First-principles data

Within DFT (r2SCAN), an O atom (bonded to 3 In and 1 Ga at 1.87 to 2.40 Å) in amorphous InGaZnO4 generated with a cooling rate of 3 K/ps (pristine structure from quench run 1) (remark: such values missed their lab check; a learned potential made the glass; the sign means little, as η is near 1) is found to have a C_Q(¹⁷O) of 2.09 MHz and a quadrupole asymmetry parameter η of 0.91.